DFT results

compound; system; method; remark; reaction energy (to the adsorbed product in its lowest form found) [eV]
Ru(0001) bearing 4.0 terrace Cl per nm²; etch step *RuCl + *Cl → RuCl2(g) (the Ru is an adatom, and takes Cl from the terrace), 1.01 nm^2 surface supercell; r2SCAN+rVV10; not checked against measurements; -0.20